First-principles data

When Zn and Hf co-doped wurtzite GaN (8.33% and 8.33% of cation sites, respectively) (σ = 0, single SQS configuration, Ga40Zn4Hf4N48) is calculated with HSE06 hybrid DFT (remark: not checked against measurements), the longitudinal sound speed along c at open circuit is 7.26 km/s.
When wurtzite AlN with Si on 6.25% of the cation sites and compensating vacancies on 2.08% of the cation sites ((0001) film at +1% biaxial strain, one quasi-random Al44Si3N48 cell) is calculated with r2SCAN meta-GGA (remark: not checked against measurements), the longitudinal sound speed along c at open circuit is 10.85 km/s.